DFT results

## α-Al2O3 (R-3c), Mo on Al's site, in its lowest form at each charge
r2SCAN meta-GGA results
remark: the supercell may bias an open shell's anisotropy; not checked against measurements
change in formation energy per unit tensile biaxial strain in the (001) plane for charge state -1 with the Fermi level at the valence band maximum: -421 meV/%
first derivative of the defect formation energy with respect to tensile strain, [100] uniaxial stress, q = -1, Fermi level pinned at the top of the valence band: -149 meV/%